Calculations on RbCr₃As₃ [P2₁/m] with r²SCAN+rVV10 yield a magnetic moment of 0.34 μB/atom.

Calculations on Cs₂BaF₄ [Pnma] with r²SCAN+rVV10 yield a magnetic moment of 0.00 μB/atom.

With r²SCAN+U, we obtain for BaSrFeO₄ [Aea2] a magnetic moment of 0.57 μB/atom.

Calculations on LiScO₂ [I4₁/amd] with hybrid DFT (HSE06) yield a magnetic moment of 0.00 μB/atom.

With DFT (r2SCAN), we obtain for Ta₄BeB₇ [Cmm2] a magnetic moment of 0.00 μB/atom.

Calculations on CeIrSn [P-62m] with DFT (r2SCAN) yield a magnetic moment of 0.06 μB/atom.

With r²SCAN+U+rVV10, we obtain for Ca4FeO5 [R-3m] (remark: the magnetic order is undecided) a magnetic moment of 0.40 μB/atom.

Calculations on KCrVO₆ [P2₁] with r²SCAN+U yield a magnetic moment of 0.00 μB/atom.